First-principles data

compound	symmetry	method	bulk modulus [GPa]
YScTeS	No. 160	DFT-r2SCAN	81
SrMg4Zn	No. 51	DFT-r2SCAN	34
TiMn2C	No. 129	DFT-r2SCAN	129
Ca2FePt3Si4	No. 115	DFT-r2SCAN	126
Sr2Ta5O9	No. 123	DFT-r2SCAN	213
SrPdO3	No. 63	DFT-r2SCAN	152
Sc9Hf2Zr	No. 123	DFT-r2SCAN	64
ordered RuSn0.5Si0.5	No. 123	DFT-r2SCAN	221